{"compound": "PtNiSi₂", "space_group": "Pmc2₁", "method": "rev-vdW-DF2", "density of states within about 0.2 eV of the Fermi energy [states/eV per atom]": 0.244}
{"compound": "TaRh₂Al₃", "space_group": "P4mm", "system": "constrained to the TaAg₂Al₃ lattice", "method": "MS-B86bl", "remark": "doubtful: a control may not isolate what it is meant to, or may not be quite as described", "density of states within about 0.2 eV of the Fermi energy [states/eV per atom]": 0.470}
{"compound": "LaHf₂In₃", "space_group": "P4/mmm", "method": "WC", "density of states within about 0.2 eV of the Fermi energy [states/eV per atom]": 0.818}
{"compound": "NbNi2Cu", "space_group": "P4/mmm", "system": "on the lattice of NbIr2Cu", "method": "TPSS", "density of states within about 0.2 eV of the Fermi energy [states/eV per atom]": 1.502, "avg. Fermi velocity vF [10⁵ m/s]": 1.656, "spin polarisation near the Fermi level [%]": 50.17, "maximum atom-resolved spin moment [μ_B]": 0.501}
{"compound": "Cu3AgIn", "space_group": "Cm", "system": "at 5 GPa", "method": "DFT-r2SCAN", "density of states within about 0.2 eV of the Fermi energy [states/eV per atom]": 0.269}
{"compound": "Pd₂AgZn₆", "space_group": "P6̄2m", "method": "DFT-PBEsol", "density of states within about 0.2 eV of the Fermi energy [states/eV per atom]": 0.276}
{"compound": "HfSnS₂Te₂", "space_group": "P3m1", "system": "+3% [112̄0] uniaxial strain", "method": "rVV10", "density of states within about 0.2 eV of the Fermi energy [states/eV per atom]": 0.291, "stress along the uniaxial loading direction (positive for tension) [GPa]": 1.494}
{"compound": "NbCr₂", "space_group": "Fd3̄m", "system": "constrained to the VCr₂ lattice", "method": "DFT-r2SCAN", "density of states within about 0.2 eV of the Fermi energy [states/eV per atom]": 0.975, "maximum atom-resolved spin moment [μ_B]": 0.000}
{"compound": "TiRh₄Zn₂Al", "space_group": "P4/mmm", "method": "r²SCAN+D3(BJ)", "density of states within about 0.2 eV of the Fermi energy [states/eV per atom]": 0.205}
{"compound": "SrLaNi2N2", "space_group": "P-4m2", "method": "DFT (LDA)", "density of states within about 0.2 eV of the Fermi energy [states/eV per atom]": 0.587, "maximum atom-resolved spin moment [μ_B]": 0.000}
{"compound": "LuTaAs₂", "space_group": "P6₃/mmc", "method": "LDA (VWN)", "density of states within about 0.2 eV of the Fermi energy [states/eV per atom]": 0.080}
{"compound": "Ru", "system": "+2% [11̄00] uniaxial strain", "method": "DFT-HSE06", "density of states within about 0.2 eV of the Fermi energy [states/eV per atom]": 0.635, "avg. Fermi velocity vF [10⁵ m/s]": 8.077, "E(ε) − E(0) [meV/atom]": 9.746, "stress along the uniaxial loading direction (positive for tension) [GPa]": 11.38}
{"compound": "α-Ta2C", "space_group": "P-3m1", "system": "+3.6% shear strain between [11-20] and [1-100]", "method": "DFT-HSE06", "density of states within about 0.2 eV of the Fermi energy [states/eV per atom]": 0.200, "E(ε) − E(0) [meV/atom]": 8.322, "shear stress [GPa]": 5.815}
{"compound": "YGa₃", "space_group": "Pm3̄m", "method": "DFT-r2SCAN", "density of states within about 0.2 eV of the Fermi energy [states/eV per atom]": 0.384, "avg. Fermi velocity vF [10⁵ m/s]": 8.054, "intraband plasma frequency ωp (isotropic average) [eV]": 7.271, "ρ × λ (directional average) [10⁻¹⁶ Ω m²]": 9.306}
{"compound": "HgGa4P4Te", "space_group": "R3m", "system": "-3.6% biaxial strain in the (0001) plane, other dimensions held", "method": "BLYP", "density of states within about 0.2 eV of the Fermi energy [states/eV per atom]": 0.131}
{"compound": "Ni₂Al₃", "space_group": "P6₃/mmc", "method": "HSEsol", "density of states within about 0.2 eV of the Fermi energy [states/eV per atom]": 0.330}
{"compound": "Hf₂TaNbC₄", "space_group": "P2/m", "system": "constrained to the Ti₂TaNbC₄ lattice", "method": "DFT-HSE06", "density of states within about 0.2 eV of the Fermi energy [states/eV per atom]": 0.233}
{"compound": "RhSn₂", "space_group": "Fm3̄m", "method": "DFT-r2SCAN", "density of states within about 0.2 eV of the Fermi energy [states/eV per atom]": 0.362, "avg. Fermi velocity vF [10⁵ m/s]": 8.924}
{"compound": "LiIrGa2", "space_group": "Fm-3m", "method": "WC", "density of states within about 0.2 eV of the Fermi energy [states/eV per atom]": 0.395, "avg. Fermi velocity vF [10⁵ m/s]": 8.046}
{"compound": "Ba₂Ag₂SnAs", "space_group": "P6̄m2", "method": "DFT-PBEsol", "density of states within about 0.2 eV of the Fermi energy [states/eV per atom]": 0.575, "intraband plasma frequency ωp (isotropic average) [eV]": 2.924, "Drude plasma frequency for light polarized in the basal plane [eV]": 3.562, "unscreened plasma frequency along c [eV]": 0.534, "ρ × λ (directional average) [10⁻¹⁶ Ω m²]": 32.08, "resistivity–mean free path product in the basal plane [10⁻¹⁶ Ω m²]": 22.98}
{"compound": "MgIr₂Ga", "space_group": "P4/mmm", "system": "(100)-plane biaxial strain: +0.75%", "method": "DFT-HSE06", "density of states within about 0.2 eV of the Fermi energy [states/eV per atom]": 0.208, "avg. Fermi velocity vF [10⁵ m/s]": 11.18, "E(ε) − E(0) [meV/atom]": 1.982, "mean in-plane stress (negative in compression) [GPa]": 2.985}
{"compound": "Pd4Ag", "space_group": "R-3m", "method": "DFT-HSE06", "density of states within about 0.2 eV of the Fermi energy [states/eV per atom]": 0.980}
{"compound": "AgPbBi", "space_group": "C2/m", "method": "DFT-r2SCAN", "remark": "doubtful: the cells may differ in a second way, such as a distortion that only some of them made, so their differences needn't come from the stated change", "density of states within about 0.2 eV of the Fermi energy [states/eV per atom]": 0.289}
{"compound": "Hf₂V₃Co", "space_group": "R3̄m", "system": "-1% [112̄0] uniaxial strain", "method": "DFT-r2SCAN", "density of states within about 0.2 eV of the Fermi energy [states/eV per atom]": 0.643, "E(ε) − E(0) [meV/atom]": 0.815, "stress along the uniaxial loading direction (positive for tension) [GPa]": -1.580}
{"compound": "Ta₅Cr", "space_group": "C2/m", "system": "-1% [001] uniaxial strain", "method": "DFT-PBEsol", "density of states within about 0.2 eV of the Fermi energy [states/eV per atom]": 1.210, "E(ε) − E(0) [meV/atom]": 1.000, "stress along the uniaxial loading direction (positive for tension) [GPa]": -1.923}
{"compound": "BaAu3Si", "space_group": "Pm-3m", "method": "DFT-r2SCAN", "density of states within about 0.2 eV of the Fermi energy [states/eV per atom]": 0.297, "intraband plasma frequency ωp (isotropic average) [eV]": 6.160, "ρ × λ (directional average) [10⁻¹⁶ Ω m²]": 14.39, "ΔE (vs. I4mm phase) [meV/atom]": 55.99}
{"compound": "VIr₂Zn", "space_group": "P4/mmm", "system": "under biaxial strain of +2% in the (001) plane, other dimensions fixed", "method": "vdW-DF-C09", "density of states within about 0.2 eV of the Fermi energy [states/eV per atom]": 0.788, "avg. Fermi velocity vF [10⁵ m/s]": 4.659}
{"compound": "LaMo2Si2C", "space_group": "P4/mmm", "method": "BEEF-vdW", "density of states within about 0.2 eV of the Fermi energy [states/eV per atom]": 0.506}
{"compound": "La₂AlSi₂", "space_group": "Immm", "system": "constrained to the La₂InSi₂ lattice", "method": "DFT-r2SCAN", "density of states within about 0.2 eV of the Fermi energy [states/eV per atom]": 0.669, "intraband plasma frequency ωp (isotropic average) [eV]": 3.362, "ρ × λ (directional average) [10⁻¹⁶ Ω m²]": 18.82}
{"compound": "Cr₂AlB", "space_group": "P6₃/mmc", "system": "+1.6% [112̄0] uniaxial strain, lateral dimensions fixed", "method": "DFT-HSE06", "density of states within about 0.2 eV of the Fermi energy [states/eV per atom]": 0.187, "E(ε) − E(0) [meV/atom]": 1.765, "stress along the uniaxial loading direction (positive for tension) [GPa]": 3.687}
{"compound": "cubic WC", "system": "constrained to the TiC lattice", "method": "SCAN", "density of states within about 0.2 eV of the Fermi energy [states/eV per atom]": 0.488}
{"compound": "BaLaCuO₄", "space_group": "I4mm", "system": "(001)-plane biaxial strain: +2%", "method": "DFT-PBEsol", "density of states within about 0.2 eV of the Fermi energy [states/eV per atom]": 0.235, "E(ε) − E(0) [meV/atom]": 5.746, "mean in-plane stress (negative in compression) [GPa]": 3.422}